DFT results

formula; symmetry; case; functional; result
hexagonal La2O3; P-3m1; Zr substituting for La complexed with N substituting for O; HSE06; "spin magnetic moment in the +3 charge state 1 μB; spin magnetic moment in the 0 charge state 0 μB; spin magnetic moment in the -2 charge state 0 μB"
Ba6Mn5O16; Cmce; (001) surface plane, top layer a half layer of O, then Mn; r2SCAN+U; surface energy per unit area 0.9 J m⁻²